DFT results

## InNbF$_{6}$ in Fm$\bar{3}$m
GGA-PBEsol results
remark: doubtful
mean electron mass: 6.19 electron masses

## CuAlSeS in Cc
GGA-PBEsol results
mean electron mass: 0.16 electron masses

## LiAg3ZrSe4 in P-43m
r2SCAN+SOC results
mean electron mass: 0.30 electron masses

## ordered AuAlSe$_{0.5}$S$_{1.5}$ in P1
PBEsol+D3 results
mean electron mass: 0.26 electron masses